SnZrS₂Se₂, nanosheet, under an in-plane biaxial strain of -0.5%
functional: DFT (r2SCAN)
IP: 6.51 eV

WSeTe, nanosheet, under an in-plane biaxial strain of -2%
functional: DFT-PBE
remark: doubtful
IP: 5.22 eV

Bi₂BrICl₄, nanosheet, under an in-plane biaxial strain of +0.5%
functional: RPBE
remark: doubtful
IP: 7.31 eV

WSSe, nanosheet
functional: DFT-PBEsol
remark: doubtful
IP: 5.11 eV